Relaxed structures from a DFT study of the reaction O-Sn(iPr)(NMe2)2* + H2O → O-Sn(iPr)(NMe2)(OH)* + HNMe2 (co-reactant's ligand exchange; following O-H* + Sn(iPr)(NMe2)3 → O-Sn(iPr)(NMe2)2* + HNMe2; the grafted Sn is bonded to one O of the surface) on hydroxylated bixbyite In2O3(111), with 3.4 bridging OH per nm²

They can include metastable forms and reference structures, such as a clean host or a free molecule. Learned potentials proposed many of the starting structures, and made any amorphous part.

A slab (C7H30In48N2O78Sn), relaxed in r2SCAN+rVV10 with the first 49 atoms held:
166
Lattice="14.3236 0 0 -7.1618 12.4046 0 0 0 27.5" pbc="T T F"
H 4.276 0.312 6.001
H 11.913 3.546 6
H 5.291 8.563 6
H 0.086 6.326 6.257
H -1.729 9.163 6.256
H 1.632 9.319 6.257
O 4.125 0.157 6.938
O 12.12 3.493 6.937
O 5.232 8.755 6.94
O -0.043 6.332 7.211
O 1.694 9.202 7.21
O -1.659 9.272 7.21
O 3.449 5.996 7.621
O -3.697 6.417 7.621
O 0.241 12.394 7.621
O 8.838 3.029 7.812
O 5.363 3.233 7.812
O 7.277 6.14 7.812
O 10.528 0.131 7.859
O 2.008 3.218 7.858
O 8.942 9.053 7.859
In -1.904 5.331 8.169
In 3.492 8.091 8.17
In -1.595 11.385 8.169
In 3.666 1.933 8.328
In 7.031 1.986 8.265
In 10.812 2.209 8.328
In 9.084 5.096 8.264
In 5.364 5.319 8.264
In 7 8.26 8.328
In -0.003 8.269 8.389
In 1.7 5.216 8.525
In -3.497 8.32 8.525
In 1.79 11.269 8.525
In 0.347 2.245 8.673
In -5.394 10.978 8.673
In 5.04 11.583 8.672
O 1.87 0.644 8.817
O 12.826 1.298 8.816
O 6.782 10.46 8.818
O -0.257 4.351 9.133
O 3.517 10.007 9.134
O -3.268 10.448 9.133
O 5.279 0.783 9.196
O 11.002 4.181 9.196
O 5.197 7.437 9.195
O -1.653 7.294 9.305
O 1.667 7.327 9.305
O -0.021 10.185 9.306
O 7.271 2.264 10.346
O 5.423 4.935 10.348
O 8.708 5.208 10.328
O 10.54 1.846 10.511
O 7.46 8.223 10.514
O 3.481 2.36 10.558
O 1.95 4.87 10.725
O -3.902 8.277 10.679
O 1.955 11.636 10.682
O 0.284 2.028 10.84
O -5.554 11.135 10.839
O 5.256 11.638 10.831
In 2.049 0.866 11.139
In 5.398 1.31 11.226
In 12.522 1.34 11.174
In 10.497 4.051 11.205
In 5.6 7.078 11.183
In 6.886 10.19 11.165
In -0.023 4.141 11.311
In -3.571 10.327 11.298
In 3.577 10.331 11.311
In 8.749 1.2 11.439
In 7.132 4.14 11.398
In 1.778 6.923 11.438
In 0.269 10.486 11.447
In 8.914 6.989 11.46
In -2.057 7.397 11.451
In 3.814 4.209 11.569
O -0.276 6.273 11.779
O 1.891 9.002 11.786
O -1.594 9.523 11.761
O -3.275 12.38 11.94
O -1.944 3.383 11.962
O 5.197 9.025 11.951
O 6.861 0.047 12.105
O 10.845 5.938 12.128
O 3.776 6.432 12.087
O 8.875 3.332 12.36
O 7.017 6.056 12.366
O 5.525 3.072 12.478
O 12.606 0.897 13.271
O 1.637 1.004 13.262
O 7.185 10.506 13.286
O 9.146 0.817 13.417
O 0.26 3.983 13.473
O 9.042 7.526 13.463
O -3.847 10.155 13.457
O 3.596 10.661 13.462
O 3.309 4.177 13.697
O -1.844 7.624 13.802
O 0.37 10.202 13.784
In -0.349 6.042 13.95
O 1.541 6.946 13.91
In -1.753 9.684 13.945
In 2.113 9.113 13.965
In 5.393 9.472 14.11
In -3.71 12.271 14.078
In 14.303 0.007 14.238
In -1.712 3.033 14.152
In 3.679 6.218 14.202
In 7.346 0.003 14.282
In 1.824 2.855 14.336
In -3.657 6.361 14.33
In 10.839 0.175 14.44
In 8.978 2.964 14.423
In 7.351 6.362 14.433
In 8.768 9.351 14.49
In 5.275 3.206 14.646
O 7.104 2.104 14.813
O -2.007 5.061 14.766
O 5.529 5.36 14.827
O 3.814 8.218 14.801
O -1.773 11.613 14.757
O 8.974 5.067 14.884
O 10.85 2.261 15.033
O 3.678 1.72 15.096
O 6.937 8.352 15.054
O -5.475 11.452 15.316
O -0.344 1.822 15.375
O 5.428 11.407 15.381
O -4.086 8.144 15.698
O 1.928 11.869 15.666
H 0.2 2.247 16.077
H -5.132 11.894 16.214
H 5.527 11.336 16.336
O 1.673 3.223 16.36
H -4.192 8.007 16.644
H 1.878 12.042 16.61
H -2.581 11.802 16.941
H 5.994 1.163 17.002
N 5.117 3.088 16.979
Sn 3.134 2.243 17.238
H 4.557 5.094 17.342
N 2.67 0.141 17.444
H 7.105 2.474 17.385
H 6.288 4.783 17.414
C 6.082 2.116 17.526
C 5.306 4.371 17.664
H -3.669 10.618 17.664
C -3.347 11.668 17.708
H 0.753 0.536 18.228
H -5.892 11.25 18.322
C -5.552 12.29 18.42
H 5.915 1.958 18.601
H 1.642 4.668 18.61
H -2.903 11.834 18.699
H 5.249 4.256 18.752
C 2.625 2.858 19.31
H 1.681 2.317 19.424
C 2.305 4.345 19.415
H 3.203 4.963 19.382
H 1.931 0.029 19.459
H 3.79 1.318 20.346
C 3.58 2.389 20.401
H 4.538 2.912 20.354
H 1.807 4.556 20.37
H 3.16 2.59 21.394

A slab (C7H30In48N2O78Sn), relaxed in r2SCAN+rVV10 with the first 49 atoms held:
166
Lattice="14.3236 0 0 -7.1618 12.4046 0 0 0 27.5" pbc="T T F"
H 4.276 0.312 6.001
H 11.913 3.546 6
H 5.291 8.563 6
H 0.086 6.326 6.257
H -1.729 9.163 6.256
H 1.632 9.319 6.257
O 4.125 0.157 6.938
O 12.12 3.493 6.937
O 5.232 8.755 6.94
O -0.043 6.332 7.211
O 1.694 9.202 7.21
O -1.659 9.272 7.21
O 3.449 5.996 7.621
O -3.697 6.417 7.621
O 0.241 12.394 7.621
O 8.838 3.029 7.812
O 5.363 3.233 7.812
O 7.277 6.14 7.812
O 10.528 0.131 7.859
O 2.008 3.218 7.858
O 8.942 9.053 7.859
In -1.904 5.331 8.169
In 3.492 8.091 8.17
In -1.595 11.385 8.169
In 3.666 1.933 8.328
In 7.031 1.986 8.265
In 10.812 2.209 8.328
In 9.084 5.096 8.264
In 5.364 5.319 8.264
In 7 8.26 8.328
In -0.003 8.269 8.389
In 1.7 5.216 8.525
In -3.497 8.32 8.525
In 1.79 11.269 8.525
In 0.347 2.245 8.673
In -5.394 10.978 8.673
In 5.04 11.583 8.672
O 1.87 0.644 8.817
O 12.826 1.298 8.816
O 6.782 10.46 8.818
O -0.257 4.351 9.133
O 3.517 10.007 9.134
O -3.268 10.448 9.133
O 5.279 0.783 9.196
O 11.002 4.181 9.196
O 5.197 7.437 9.195
O -1.653 7.294 9.305
O 1.667 7.327 9.305
O -0.021 10.185 9.306
O 7.271 2.264 10.347
O 5.423 4.935 10.348
O 8.708 5.208 10.328
O 10.54 1.845 10.51
O 7.46 8.223 10.515
O 3.481 2.36 10.558
O 1.95 4.87 10.724
O -3.902 8.277 10.679
O 1.955 11.636 10.682
O 0.284 2.028 10.839
O -5.554 11.135 10.839
O 5.256 11.638 10.832
In 2.049 0.866 11.139
In 5.398 1.31 11.226
In 12.523 1.34 11.173
In 10.498 4.052 11.205
In 5.6 7.078 11.184
In 6.886 10.19 11.165
In -0.023 4.141 11.31
In -3.571 10.327 11.298
In 3.576 10.331 11.311
In 8.749 1.199 11.439
In 7.132 4.14 11.398
In 1.778 6.923 11.438
In 0.269 10.485 11.447
In 8.914 6.989 11.461
In -2.057 7.397 11.452
In 3.814 4.209 11.567
O -0.276 6.273 11.779
O 1.891 9.002 11.786
O -1.594 9.523 11.762
O -3.275 12.38 11.941
O -1.944 3.383 11.961
O 5.197 9.025 11.95
O 6.86 0.047 12.106
O 10.845 5.938 12.129
O 3.776 6.433 12.087
O 8.876 3.332 12.358
O 7.015 6.054 12.369
O 5.524 3.072 12.477
O 12.607 0.897 13.271
O 1.636 1.004 13.26
O 7.185 10.505 13.285
O 9.148 0.814 13.415
O 0.26 3.983 13.472
O 9.041 7.524 13.463
O -3.847 10.155 13.457
O 3.596 10.66 13.463
O 3.311 4.178 13.694
O -1.844 7.624 13.802
O 0.369 10.202 13.785
In -0.348 6.042 13.95
O 1.542 6.946 13.91
In -1.753 9.684 13.948
In 2.113 9.112 13.965
In 5.393 9.472 14.11
In -3.709 12.271 14.079
In 14.304 0.007 14.237
In -1.711 3.033 14.152
In 3.68 6.217 14.203
In 7.346 0.002 14.282
In 1.826 2.855 14.331
In -3.657 6.361 14.33
In 10.84 0.175 14.441
In 8.98 2.964 14.421
In 7.349 6.36 14.436
In 8.768 9.35 14.489
In 5.275 3.204 14.645
O 7.105 2.106 14.799
O -2.007 5.061 14.766
O 5.526 5.358 14.839
O 3.814 8.217 14.801
O -1.774 11.612 14.767
O 8.974 5.066 14.884
O 10.851 2.261 15.032
O 3.674 1.722 15.092
O 6.936 8.351 15.053
O -5.475 11.452 15.313
O -0.343 1.822 15.377
O 5.429 11.408 15.38
O -4.086 8.144 15.697
O 1.928 11.872 15.666
H 0.204 2.252 16.074
H -5.14 11.9 16.209
H 5.528 11.339 16.336
O 1.675 3.233 16.353
H -4.188 8.009 16.643
H 1.877 12.042 16.611
H 5.937 1.091 16.93
N 5.136 3.047 16.979
H -2.629 11.76 17.018
Sn 3.127 2.25 17.24
H 7.106 2.346 17.332
N 2.631 0.162 17.444
H 6.385 4.685 17.414
H 4.666 5.065 17.404
C 6.073 2.024 17.48
C 5.395 4.305 17.687
H -3.765 10.631 17.759
C -3.416 11.673 17.771
H 0.692 0.619 18.127
H -5.994 11.325 18.297
C -5.638 12.361 18.378
H 5.919 1.838 18.552
H 0.729 3.62 18.755
H 5.371 4.17 18.775
H -2.991 11.867 18.766
H 3.161 4.072 19.149
C 2.769 3.058 19.279
H 1.8 0.127 19.426
C 1.281 3.185 19.59
H 0.829 2.221 19.83
H 4.616 2.399 20.256
C 3.535 2.385 20.411
H 3.237 1.342 20.544
H 1.135 3.829 20.466
H 3.338 2.893 21.364

A slab (C7H30In48N2O78Sn), relaxed in r2SCAN+rVV10 with the first 49 atoms held:
166
Lattice="14.3236 0 0 -7.1618 12.4046 0 0 0 27.5" pbc="T T F"
H 4.276 0.312 6.001
H 11.913 3.546 6
H 5.291 8.563 6
H 0.086 6.326 6.257
H -1.729 9.163 6.256
H 1.632 9.319 6.257
O 4.125 0.157 6.938
O 12.12 3.493 6.937
O 5.232 8.755 6.94
O -0.043 6.332 7.211
O 1.694 9.202 7.21
O -1.659 9.272 7.21
O 3.449 5.996 7.621
O -3.697 6.417 7.621
O 0.241 12.394 7.621
O 8.838 3.029 7.812
O 5.363 3.233 7.812
O 7.277 6.14 7.812
O 10.528 0.131 7.859
O 2.008 3.218 7.858
O 8.942 9.053 7.859
In -1.904 5.331 8.169
In 3.492 8.091 8.17
In -1.595 11.385 8.169
In 3.666 1.933 8.328
In 7.031 1.986 8.265
In 10.812 2.209 8.328
In 9.084 5.096 8.264
In 5.364 5.319 8.264
In 7 8.26 8.328
In -0.003 8.269 8.389
In 1.7 5.216 8.525
In -3.497 8.32 8.525
In 1.79 11.269 8.525
In 0.347 2.245 8.673
In -5.394 10.978 8.673
In 5.04 11.583 8.672
O 1.87 0.644 8.817
O 12.826 1.298 8.816
O 6.782 10.46 8.818
O -0.257 4.351 9.133
O 3.517 10.007 9.134
O -3.268 10.448 9.133
O 5.279 0.783 9.196
O 11.002 4.181 9.196
O 5.197 7.437 9.195
O -1.653 7.294 9.305
O 1.667 7.327 9.305
O -0.021 10.185 9.306
O 7.271 2.263 10.347
O 5.421 4.934 10.349
O 8.708 5.207 10.328
O 10.54 1.846 10.511
O 7.46 8.223 10.513
O 3.481 2.36 10.557
O 1.949 4.87 10.725
O -3.902 8.277 10.679
O 1.955 11.636 10.682
O 0.283 2.028 10.839
O -5.554 11.136 10.839
O 5.256 11.638 10.831
In 2.05 0.868 11.14
In 5.399 1.309 11.226
In 12.523 1.341 11.172
In 10.497 4.052 11.205
In 5.598 7.076 11.183
In 6.885 10.189 11.162
In -0.021 4.141 11.312
In -3.57 10.328 11.298
In 3.576 10.33 11.311
In 8.749 1.199 11.44
In 7.131 4.14 11.398
In 1.777 6.924 11.437
In 0.268 10.486 11.447
In 8.914 6.989 11.459
In -2.056 7.398 11.452
In 3.811 4.207 11.571
O -0.276 6.274 11.779
O 1.891 9.003 11.788
O -1.594 9.524 11.762
O 5.195 9.024 11.949
O -3.273 12.381 11.942
O -1.943 3.385 11.961
O 6.861 0.047 12.109
O 10.845 5.939 12.128
O 3.774 6.431 12.086
O 8.875 3.331 12.359
O 7.019 6.056 12.364
O 5.523 3.071 12.478
O 12.61 0.9 13.269
O 1.64 1.013 13.26
O 7.183 10.503 13.281
O 9.15 0.813 13.417
O 0.261 3.986 13.477
O 9.041 7.526 13.462
O -3.844 10.155 13.455
O 3.598 10.66 13.463
O 3.303 4.173 13.7
O -1.845 7.625 13.802
O 0.368 10.203 13.787
O 1.54 6.948 13.911
In -1.754 9.686 13.949
In -0.35 6.044 13.95
In 2.113 9.114 13.966
In -1.711 3.036 14.149
In 5.393 9.471 14.108
In -3.707 12.275 14.08
In 14.308 0.007 14.227
In 3.675 6.217 14.201
In 7.347 0.002 14.285
In -3.658 6.363 14.329
In 10.843 0.175 14.44
In 1.818 2.855 14.356
In 8.981 2.964 14.422
In 7.349 6.362 14.432
In 8.769 9.352 14.485
In 5.274 3.201 14.642
O 7.108 2.102 14.806
O -2.008 5.063 14.766
O 5.526 5.36 14.817
O 3.814 8.217 14.8
O -1.776 11.613 14.774
O 8.974 5.067 14.884
O 10.854 2.262 15.032
O 3.667 1.722 15.111
O 6.938 8.353 15.053
O -5.471 11.458 15.297
O -0.33 1.829 15.366
O 5.434 11.413 15.378
O -4.086 8.147 15.696
O 1.931 11.868 15.666
H 0.192 2.247 16.088
H -5.141 11.937 16.19
H 5.533 11.346 16.334
O 1.671 3.235 16.385
H -4.192 8.01 16.642
H 1.879 12.032 16.612
H 5.872 1.08 16.954
N 5.152 3.068 16.956
H -2.704 11.736 17.094
Sn 3.134 2.264 17.259
H 6.504 4.629 17.343
H 4.82 5.13 17.294
N 2.56 0.184 17.428
H 7.087 2.293 17.351
C 6.038 2.018 17.488
C 5.485 4.333 17.619
H -3.908 10.627 17.752
C -3.534 11.659 17.801
H -6.251 11.409 17.979
H 0.635 0.75 18.089
C -5.789 12.366 18.26
H 2.855 5.101 18.527
H 5.86 1.862 18.563
H 5.447 4.248 18.711
H -3.16 11.825 18.821
H 1.308 4.366 18.896
C 2.344 4.444 19.232
C 2.99 3.064 19.335
H -5.566 12.322 19.328
H 4.037 3.178 19.629
H 1.244 2.07 20.18
H 2.348 4.938 20.211
C 2.3 2.229 20.402
H 2.769 1.254 20.544
H 2.347 2.754 21.365

A slab (C7H30In48N2O78Sn), relaxed in r2SCAN+rVV10 with the first 49 atoms held:
166
Lattice="14.3236 0 0 -7.1618 12.4046 0 0 0 27.5" pbc="T T F"
H 4.276 0.312 6.001
H 11.913 3.546 6
H 5.291 8.563 6
H 0.086 6.326 6.257
H -1.729 9.163 6.256
H 1.632 9.319 6.257
O 4.125 0.157 6.938
O 12.12 3.493 6.937
O 5.232 8.755 6.94
O -0.043 6.332 7.211
O 1.694 9.202 7.21
O -1.659 9.272 7.21
O 3.449 5.996 7.622
O -3.696 6.416 7.621
O 0.241 12.394 7.621
O 8.838 3.029 7.812
O 5.363 3.233 7.812
O 7.277 6.14 7.812
O 10.528 0.13 7.859
O 2.008 3.218 7.858
O 8.942 9.052 7.859
In -1.904 5.331 8.169
In 3.492 8.091 8.17
In -1.595 11.385 8.169
In 3.666 1.933 8.328
In 7.031 1.986 8.265
In 10.812 2.209 8.328
In 9.084 5.096 8.264
In 5.364 5.319 8.264
In 7 8.26 8.328
In -0.003 8.269 8.389
In 1.7 5.216 8.525
In -3.497 8.32 8.525
In 1.79 11.269 8.525
In 0.347 2.245 8.673
In -5.394 10.978 8.673
In 5.04 11.583 8.672
O 1.87 0.644 8.817
O 12.826 1.298 8.816
O 6.782 10.46 8.818
O -0.257 4.351 9.133
O 3.517 10.007 9.134
O -3.268 10.448 9.133
O 5.279 0.783 9.196
O 11.002 4.181 9.196
O 5.198 7.437 9.195
O -1.653 7.294 9.305
O 1.667 7.327 9.305
O -0.021 10.185 9.306
O 5.461 4.947 10.324
O 8.722 5.168 10.34
O 7.339 2.206 10.352
O 3.477 2.35 10.511
O 7.45 8.204 10.521
O 10.532 1.828 10.58
O 1.95 4.893 10.68
O -3.906 8.261 10.68
O 1.951 11.663 10.726
O 0.306 2.03 10.834
O -5.561 11.141 10.831
O 5.26 11.645 10.838
In 2.06 0.872 11.146
In 12.554 1.349 11.141
In 5.414 1.287 11.196
In 10.483 4.007 11.222
In 5.57 7.072 11.207
In 6.888 10.177 11.165
In 0.016 4.153 11.292
In -3.589 10.325 11.295
In 3.577 10.342 11.318
In 7.164 4.102 11.376
In 3.82 4.225 11.446
In 1.79 6.936 11.446
In -2.063 7.377 11.444
In 8.903 6.965 11.45
In 0.261 10.501 11.464
In 8.758 1.182 11.615
O -0.281 6.263 11.768
O 1.876 9.038 11.772
O -1.599 9.532 11.758
O -1.905 3.402 11.895
O -3.264 12.384 11.928
O 5.191 9.039 11.959
O 10.841 5.901 12.124
O 3.763 6.435 12.126
O 6.857 0.056 12.172
O 5.566 3.051 12.35
O 6.996 6.011 12.369
O 8.871 3.266 12.454
O 12.737 0.935 13.257
O 1.653 0.995 13.285
O 7.228 10.462 13.274
O 9.031 7.475 13.442
O -3.91 10.174 13.43
O 0.295 3.975 13.47
O 3.31 4.093 13.454
O 3.594 10.684 13.488
O 9.047 0.741 13.722
O 1.495 6.998 13.801
O -1.875 7.615 13.766
In -0.335 6.06 13.95
In 2.107 9.1 13.931
In -1.816 9.666 13.924
O 0.349 10.218 13.875
In -1.625 3.106 14.037
In 5.375 9.431 14.139
In -3.731 12.344 14.077
In -7.121 12.376 14.202
In 3.496 6.082 14.322
In 10.656 6.343 14.307
In 7.138 0.038 14.364
In 10.985 0.229 14.383
In 5.169 3.21 14.414
In 7.278 6.296 14.434
In 8.747 9.286 14.43
In 1.891 2.938 14.467
In 8.931 2.97 14.587
O 10.957 2.356 14.793
O -1.972 5.091 14.796
O 3.775 8.165 14.781
O -1.915 11.559 14.765
O 6.932 2.161 14.859
O 8.955 5.102 14.924
O 5.45 5.266 14.898
O 3.655 1.839 15.047
O 6.925 8.286 15.035
O 5.687 11.303 15.34
O 0.056 1.942 15.386
O -5.438 11.406 15.373
O 2.176 4.8 15.698
O -4.071 8.161 15.671
H 5.206 11.466 16.169
H -0.085 1.948 16.338
H -5.415 11.531 16.327
O 3.442 12.207 16.408
H 2.371 4.763 16.639
H -4.231 8.012 16.607
H -0.283 10.086 16.558
H 1.48 10.334 16.625
N 0.323 12.105 16.686
H 5.987 1.157 16.986
N 9.051 2.747 16.976
H 10.272 4.456 17.023
C 0.517 10.68 17.01
H 11.154 2.934 17.069
H -1.729 11.901 17.111
H 6.964 2.966 17.161
H 7.892 4.46 17.291
C 6.255 0.17 17.358
Sn 9.221 0.691 17.404
C 10.268 3.446 17.442
C 7.873 3.401 17.568
H 0.493 10.504 18.095
H 6.375 0.201 18.45
H 10.294 3.519 18.536
H 7.864 3.334 18.665
H 2.835 10.528 19.045
H 4.186 11.624 19.268
C 9.415 0.183 19.521
C 3.184 11.382 19.628
H 1.243 12.298 19.829
H 10.892 1.67 20.102
H 9.229 2.203 20.348
C 9.893 1.338 20.392
H 3.27 11.066 20.673
H 9.951 1.019 21.439

A slab (C7H32In48N2O79Sn), relaxed in r2SCAN+rVV10 with the first 49 atoms held:
169
Lattice="14.3236 0 0 -7.1618 12.4046 0 0 0 27.5" pbc="T T F"
H 4.276 0.312 6.001
H 11.913 3.546 6
H 5.291 8.563 6
H 0.086 6.326 6.257
H -1.729 9.163 6.256
H 1.632 9.319 6.257
O 4.125 0.157 6.938
O 12.12 3.493 6.937
O 5.232 8.755 6.94
O -0.043 6.332 7.211
O 1.694 9.202 7.21
O -1.659 9.272 7.21
O 3.449 5.996 7.622
O -3.696 6.416 7.621
O 0.241 12.394 7.621
O 8.838 3.029 7.812
O 5.363 3.233 7.812
O 7.277 6.14 7.812
O 10.528 0.13 7.859
O 2.008 3.218 7.858
O 8.942 9.052 7.859
In -1.904 5.331 8.169
In 3.492 8.091 8.17
In -1.595 11.385 8.169
In 3.666 1.933 8.328
In 7.031 1.986 8.265
In 10.812 2.209 8.328
In 9.084 5.096 8.264
In 5.364 5.319 8.264
In 7 8.26 8.328
In -0.003 8.269 8.389
In 1.7 5.216 8.525
In -3.497 8.32 8.525
In 1.79 11.269 8.525
In 0.347 2.245 8.673
In -5.394 10.978 8.673
In 5.04 11.583 8.672
O 1.87 0.644 8.817
O 12.826 1.298 8.816
O 6.782 10.46 8.818
O -0.257 4.351 9.133
O 3.517 10.007 9.134
O -3.268 10.448 9.133
O 5.279 0.783 9.196
O 11.002 4.181 9.196
O 5.198 7.437 9.195
O -1.653 7.294 9.305
O 1.667 7.327 9.305
O -0.021 10.185 9.306
O 5.451 4.943 10.331
O 8.72 5.161 10.339
O 7.331 2.21 10.357
O 3.479 2.354 10.519
O 7.45 8.207 10.513
O 10.53 1.829 10.58
O 1.956 4.888 10.689
O -3.909 8.261 10.675
O 1.949 11.661 10.726
O 0.304 2.035 10.83
O -5.562 11.137 10.828
O 5.258 11.645 10.837
In 2.058 0.869 11.133
In 12.552 1.351 11.139
In 5.412 1.299 11.204
In 10.479 4.008 11.221
In 5.568 7.069 11.205
In 6.885 10.175 11.16
In 0.018 4.154 11.288
In -3.589 10.323 11.287
In 3.575 10.341 11.318
In 7.157 4.101 11.39
In 1.795 6.935 11.441
In 8.901 6.964 11.442
In -2.067 7.381 11.437
In 3.826 4.218 11.481
In 0.26 10.504 11.464
In 8.754 1.183 11.618
O -0.274 6.273 11.761
O 1.872 9.031 11.78
O -1.598 9.531 11.755
O -1.902 3.409 11.893
O -3.266 12.378 11.914
O 5.188 9.035 11.957
O 10.845 5.902 12.121
O 3.757 6.434 12.131
O 6.853 0.057 12.172
O 5.561 3.054 12.39
O 7.012 6.024 12.351
O 8.872 3.266 12.457
O 12.731 0.943 13.253
O 1.633 0.987 13.258
O 7.223 10.465 13.265
O 9.034 7.488 13.432
O -3.909 10.167 13.422
O 0.295 3.985 13.476
O 3.322 4.095 13.502
O 3.594 10.686 13.484
O 9.049 0.735 13.718
O -1.885 7.621 13.756
In -0.357 6.076 13.923
O 1.491 6.988 13.856
In 2.104 9.106 13.937
In -1.809 9.67 13.92
O 0.348 10.219 13.871
In -1.63 3.11 14.033
In 5.375 9.438 14.136
In -3.745 12.31 14.051
In -7.131 12.376 14.19
In 3.515 6.104 14.322
In 10.652 6.348 14.304
In 7.135 0.047 14.368
In 10.982 0.23 14.386
In 1.882 2.915 14.433
In 7.294 6.322 14.42
In 8.745 9.292 14.431
In 5.195 3.242 14.497
In 8.935 2.978 14.592
O 10.958 2.358 14.789
O -1.969 5.097 14.799
O 5.47 5.335 14.829
O 3.772 8.183 14.787
O -1.916 11.557 14.762
O 6.948 2.156 14.858
O 8.962 5.113 14.91
O 3.615 1.775 15.013
O 6.929 8.307 15.036
O 5.679 11.316 15.334
O 0.059 1.947 15.382
O -5.452 11.4 15.363
O -4.071 8.162 15.669
O 2.386 4.705 15.818
H 5.209 11.477 16.171
H -0.07 1.939 16.336
H -5.416 11.523 16.317
O 3.436 12.217 16.411
H 1.785 5.074 16.473
H -0.272 10.092 16.547
H 4.088 2.489 16.564
H -4.242 8.005 16.603
H 1.492 10.342 16.595
N 0.334 12.108 16.696
H 3.888 3.988 16.755
O 4.569 3.293 16.87
N 9.063 2.772 16.963
C 0.533 10.68 16.996
H 6.083 1.209 17.135
H 11.169 2.91 17.06
H 10.32 4.453 17.069
H -1.737 11.979 17.06
H 6.971 3.049 17.159
H 7.943 4.512 17.258
C 6.278 0.169 17.392
Sn 9.218 0.716 17.402
C 10.294 3.428 17.45
C 7.897 3.459 17.55
H 0.525 10.488 18.078
H 6.38 0.072 18.482
H 10.322 3.463 18.548
H 7.894 3.408 18.645
H 4.348 11.942 19.128
C 9.51 0.317 19.527
H 11.486 1.217 19.668
H 1.913 11.725 19.657
C 11.011 0.24 19.796
H 7.731 1.344 20.287
H 9.205 2.307 20.352
C 8.807 1.296 20.46
H 4.034 12.327 20.828
H 8.964 0.999 21.503

A slab (C7H32In48N2O79Sn), relaxed in r2SCAN+rVV10 with the first 49 atoms held:
169
Lattice="14.3236 0 0 -7.1618 12.4046 0 0 0 27.5" pbc="T T F"
H 4.276 0.312 6.001
H 11.913 3.546 6
H 5.291 8.563 6
H 0.086 6.326 6.257
H -1.729 9.163 6.256
H 1.632 9.319 6.257
O 4.125 0.157 6.938
O 12.12 3.493 6.937
O 5.232 8.755 6.94
O -0.043 6.332 7.211
O 1.694 9.202 7.21
O -1.659 9.272 7.21
O 3.449 5.996 7.622
O -3.696 6.416 7.621
O 0.241 12.394 7.621
O 8.838 3.029 7.812
O 5.363 3.233 7.812
O 7.277 6.14 7.812
O 10.528 0.13 7.859
O 2.008 3.218 7.858
O 8.942 9.052 7.859
In -1.904 5.331 8.169
In 3.492 8.091 8.17
In -1.595 11.385 8.169
In 3.666 1.933 8.328
In 7.031 1.986 8.265
In 10.812 2.209 8.328
In 9.084 5.096 8.264
In 5.364 5.319 8.264
In 7 8.26 8.328
In -0.003 8.269 8.389
In 1.7 5.216 8.525
In -3.497 8.32 8.525
In 1.79 11.269 8.525
In 0.347 2.245 8.673
In -5.394 10.978 8.673
In 5.04 11.583 8.672
O 1.87 0.644 8.817
O 12.826 1.298 8.816
O 6.782 10.46 8.818
O -0.257 4.351 9.133
O 3.517 10.007 9.134
O -3.268 10.448 9.133
O 5.279 0.783 9.196
O 11.002 4.181 9.196
O 5.198 7.437 9.195
O -1.653 7.294 9.305
O 1.667 7.327 9.305
O -0.021 10.185 9.306
O 5.451 4.943 10.332
O 8.719 5.161 10.34
O 7.329 2.212 10.357
O 3.477 2.355 10.521
O 7.451 8.206 10.514
O 10.53 1.829 10.579
O 1.958 4.889 10.689
O -3.907 8.261 10.674
O 1.95 11.661 10.726
O 0.303 2.034 10.829
O -5.562 11.135 10.827
O 5.258 11.645 10.837
In 2.057 0.867 11.135
In 12.552 1.351 11.139
In 5.41 1.299 11.205
In 10.48 4.008 11.221
In 5.571 7.071 11.204
In 6.886 10.176 11.162
In 0.02 4.152 11.289
In -3.588 10.324 11.288
In 3.577 10.341 11.319
In 7.154 4.1 11.394
In 1.795 6.936 11.438
In 8.903 6.964 11.439
In -2.065 7.381 11.438
In 3.826 4.217 11.484
In 0.261 10.504 11.465
In 8.754 1.184 11.615
O -0.272 6.272 11.761
O 1.875 9.03 11.78
O -1.597 9.53 11.753
O -1.902 3.409 11.893
O -3.267 12.377 11.911
O 5.19 9.036 11.959
O 10.846 5.902 12.121
O 3.759 6.441 12.128
O 6.853 0.059 12.17
O 5.557 3.054 12.396
O 7.009 6.023 12.354
O 8.871 3.268 12.455
O 12.728 0.939 13.252
O 1.624 0.982 13.255
O 7.224 10.463 13.266
O 9.038 7.49 13.431
O -3.907 10.169 13.422
O 0.299 3.982 13.474
O 3.323 4.116 13.508
O 3.595 10.684 13.486
O 9.048 0.734 13.711
O -1.88 7.62 13.756
In -0.353 6.072 13.924
O 1.493 6.988 13.86
In 2.106 9.107 13.938
In -1.809 9.67 13.919
O 0.351 10.219 13.866
In -1.626 3.107 14.033
In 5.379 9.44 14.141
In -3.741 12.32 14.054
In -7.132 12.374 14.195
In 3.512 6.109 14.309
In -3.665 6.349 14.305
In 7.137 0.048 14.366
In 10.979 0.233 14.38
In 1.886 2.909 14.439
In 7.311 6.332 14.413
In 8.75 9.297 14.432
In 5.167 3.192 14.508
In 8.934 2.978 14.59
O 10.955 2.361 14.78
O -1.965 5.095 14.8
O 3.775 8.18 14.789
O -1.912 11.557 14.757
O 6.955 2.162 14.863
O 8.967 5.113 14.917
O 5.484 5.346 14.858
O 3.62 1.789 14.985
O 6.936 8.31 15.042
O 5.685 11.308 15.341
O 0.048 1.945 15.378
O -5.446 11.403 15.362
O -4.067 8.159 15.667
O 2.348 4.669 15.826
H 5.195 11.479 16.165
H -0.075 1.935 16.333
H -5.405 11.532 16.315
O 3.44 12.214 16.405
H 5.154 4.634 16.541
H 1.736 5.018 16.482
H -0.279 10.095 16.539
H -4.234 8.004 16.601
H 1.486 10.345 16.597
H 3.798 3.965 16.707
N 0.328 12.113 16.683
O 4.757 3.785 16.834
H 6.011 1.183 17.039
N 9.085 2.755 16.977
H 10.34 4.44 17.025
C 0.524 10.685 16.991
H 11.191 2.9 17.054
H -1.729 11.928 17.101
H 6.998 2.976 17.238
H 7.928 4.476 17.246
C 6.265 0.177 17.37
Sn 9.221 0.698 17.409
C 10.318 3.426 17.436
C 7.922 3.432 17.577
H 0.509 10.495 18.073
H 6.388 0.165 18.463
H 10.353 3.494 18.531
H 7.96 3.425 18.674
H 3.714 11.03 19.037
H 11.599 0.149 19.535
C 9.424 0.186 19.524
H 1.449 11.876 19.687
C 3.598 11.877 19.715
H 10.022 2.113 20.343
H 8.279 1.84 20.385
C 9.25 1.354 20.487
H 3.685 11.51 20.743
H 9.337 1 21.521
